Computed values

[rev-vdW-DF2] bare anatase TiO2(101), ordered monolayer of the phosphonic acid C12H24F3O3P (R-PO(OH)2 → RPO3H* + H*, R = 12,12,12-trifluorododecyl, H* on a surface anion), 3.45 molecules per nm², 2 per cell (remark: this kind of calculation missed its lab check; such changes were mostly too negative): ΔΦ (vacuum level shift, no band bending) = -0.02 eV
[rev-vdW-DF2] bare GaN(10-10), ordered monolayer of the carboxylic acid C19H38O2 (R-COOH → RCOO* + H*, R = octadecyl, H* on a surface anion), 3.04 molecules per nm², 1 per cell (remark: this kind of calculation missed its lab check; such changes were mostly too negative): ΔΦ (vacuum level shift, no band bending) = -1.29 eV
[BEEF-vdW on rev-vdW-DF2 geometries] clean platinum (111) surface, ordered monolayer of the thiol C11H24OS (R-SH → RS* + ½ H2, R = 11-hydroxyundecyl), 4.28 molecules per nm², 2 per cell (remark: this kind of calculation missed its lab check; such changes were mostly too negative): coating-induced work function change = -2.06 eV